Simulation summary

r2SCAN predicts that Si interstitial near the SiO$_{2}$/Si$_{3}$N$_{4}$ interface (2.4 Å into the amorphous Si3N4 from interface 1, bonded to 2 N + 1 O + 1 Si at charge +2, bonded to 2 N + 1 Si at charge -2, Fermi level at the VBM of amorphous Si3N4, against Si) (remark: one site in one model; the defect moves or rebonds away from this site; not checked against measurements) has a formation energy of the defect with charge q = 0 of 1.72 eV.

optB88-vdW//rev-vdW-DF2 predicts that atomic O adsorbed on Al/Ru-terminated RuAl(110) (remark: the same calculation in rev-vdW-DF2 missed its lab check) has a ΔE$_{form}$ (ref. H$_{2}$O(g) and H$_{2}$(g)) of -0.87 eV.

HISS gives As on Al's site near the interface of Al2O3 on cation-terminated In0.5Ga0.5As(001) (3.2 Å into the amorphous Al2O3 from interface 1, the upper cation-terminated (001) face of In0.5Ga0.5As against Al2O3, at a site bonded to 4 O, Fermi level at the VBM of In0.5Ga0.5As, against grey As and fcc Al) (remark: one site in one model; not converged with the cell's size; a hybrid's energy for a metal is a doubtful reference; not checked against measurements) a formation energy of the defect with charge q = 0 of 6.09 eV.

HISS gives missing O atom near the interface of amorphous La$_{2}$O$_{3}$ with amorphous SiO$_{2}$ (0.3 Å from interface 1 in a-SiO$_{2}$, coordinated by 2 La and 1 Si, E$_{F}$ at the a-La$_{2}$O$_{3}$ VBM, chemical potential referenced to O$_{2}$ molecules) (remark: one site in one model; not checked against measurements) a formation energy of the defect with charge q = +1 of 3.45 eV and a formation energy of the defect with charge q = 0 of 6.15 eV.